Crystal  Space group  System  Method  Result
CaYHf3N5  No. 160  -  DFT-r2SCAN  V/N 12.7 Å^3/atom
Sc2Tc  I4/mmm  interstitial He  DFT-r2SCAN  binding energy (BE) of one additional He atom -1.53 eV; relaxation volume of one He interstitial 6.4 Å³; net cell magnetic moment change ΔM for one added He atom 0.00 μ_B
Ca2PbSnTe4(100) surface  No. 123  -  r2SCAN+rVV10  specific surface energy 0.40 J/m2
LiNi8Si8Te8  No. 166  -  DFT-r2SCAN  modulus of elasticity in shear 24 GPa; Young's modulus of elasticity 62 GPa